Computed values

Compound, System, Method, Remark, Initial-state O 1s binding-energy shift (relative to its element's mean in the defect-free film) [eV], Initial-state O 1s binding-energy shift (relative to the same atom without the defect) [eV]
InGaZnO₄ in a low-density amorphous state at 5.53 g/cm³, "O atom (bonded to 2 In and 2 Ga; 2.83 Å from the defect) at an O vacancy holding one H (charge -1; as H on metal; the missing O was bonded to 2 In and 1 Zn; nearest metals In at 2.0 Å, In at 2.1 Å, Zn at 2.7 Å, Zn at 3.5 Å and In at 3.6 Å)", r²SCAN, "not checked against measurements; a learned potential made the glass; it may ionize in a larger cell; metals trap two of the electrons, and in HSE06 such forms are almost never as stable as charge +1; without the cell's charged background, about 0.2 eV higher per unit of positive charge; with the core hole its sign may differ", 0.10, 0.13